the HfPdNiAl (11-20) surface [P-6m2, #187] (4.1 Å film) was studied in DFT-HSE06, where its workfunction equals 4.35 eV. Within DFT-PBEsol, the MoRh4Pt4 (100) surface [I4/mmm, #139] (4.1 Å film) is found to have a workfunction of 5.31 eV. Within rVV10+U, the (111) surface of Cs2UBr6 [Fm-3m] (6.4 Å film) (remark: doubtful: it includes the strain energy of another functional's geometry) is found to have an E_surf of -0.07 J m-2. The (110) surface of Mn3Ni2 [P4/mmm] (7.8 Å film) was studied in r2SCAN+rVV10, where its net magnetic moment μ equals 2.68 μB/atom. The neutral zirconium self-interstitial (Zr_i) in Zr3V2Ge3 [P6_3/mcm, #193] (32-atom cell) was studied in DFT-r2SCAN, where its largest displacement magnitude among host-lattice atoms equals 2.847 Å. Within mBEEF, the neutral titanium vacancy (V_Ti) (site 3 of 3) in LiTi3O6 [R3, #146] (40-atom cell) is found to have a total magnetization of the cell of 0.001 Bohr magnetons and a largest single-site spin moment (m_max) of 0.000 Bohr magnetons. Within DFT-HSE06, the (11-20) surface of InGaP2 [R-3m] (6.0 Å film) is found to have an ionization potential of 5.13 eV. Within DFT-HSE06, the neutral germanium vacancy (V_Ge) (site 1 of 3) in ordered Si0.5Ge0.5 [P2_1/m, #11] (48-atom cell, Ge-rich) (remark: doubtful: it includes the strain energy of another functional's geometry) is found to have a ΔE_f of 4.65 eV. ordered Zr0.5Ti2.5Sn [Pmm2, #25] was studied in vdW-DF-cx (remark: doubtful: it includes the strain energy of another functional's geometry), where its Ti3Sn–Zr3Sn mixing energy (Pmmn endmembers as reference) equals 28.42 meV/atom. Within DFT-HSE06, the (001) surface of BaAg4Zn4 [I4/m] (9.1 Å film) (remark: doubtful: it includes the strain energy of another functional's geometry) is found to have an E_surf of 0.75 J m-2. A cesium atom occupying a potassium lattice site (Cs_K) (next to 6 Bi and 8 K) in K5AuBi2 [R-3m, #166] (1 in 20) was studied in SG4, where its calculated largest eigenvalue gap in the neighborhood of the Fermi level equals 0.282 eV and its calculated energy gap between occupied and unoccupied states equals 0.282 eV. Within SevenNet-0 (machine-learned potential), ordered ZrIrSi0.25Ge0.75 [Pm, #6] is found to have a bulk modulus B_0 of 171 GPa. Within PBEsol+D3(BJ), Al5P2Sb3 [Imm2] is found to have a calculated largest eigenvalue gap in the neighborhood of the Fermi level of 0.401 eV and a calculated energy gap between occupied and unoccupied states of 0.401 eV. Within DFT-r2SCAN, a zirconium atom occupying a vanadium lattice site (Zr_V) (site 2 of 2) in V4InC2Sb [P-6m2, #187] (1 in 16) is found to have an a-axis lattice constant of 3.142 Å, a cell parameter along the c axis of 12.90 Å, a mean dopant-site bond length (CN = 3) of 2.229 Å and a volume change per atom of 2.332 %. Within GAM, a chlorine atom occupying a tellurium lattice site (Cl_Te) (6-fold site) in sulphotsumoite (Bi3Te2S) (1 in 12) (remark: doubtful: it includes the strain energy of another functional's geometry) is found to have a substitution energy of -1.10 eV. Within DFT-HSE06, ordered Ga0.8Al0.2P0.6Sb0.4 [Cm, #8] is found to have a calculated VBM–CBM gap of 1.20 eV.